DFT results

Br migration along the Σ5 (310)[001] symmetric tilt grain boundary in fcc Rh
functional: r²SCAN
remark: this method missed its lab check
segregation energy from the Rh lattice interior, most stable bulk site as reference (negative = stable segregation): -1.57 eV